First-principles data

RuNbO4 (Cmmm)
functional: MACE-MPA-0 (machine-learned potential)
lowest optical phonon frequency at Γ (imaginary shown as negative): -98.87 cm^-1

ordered Ba₀.₅Sr₀.₅Zr₀.₅Ti₀.₅O₃ (No. 85)
functional: DFT (PBEsol)
energy difference ΔE with respect to the I-4 ordered configuration: -3.249 meV/atom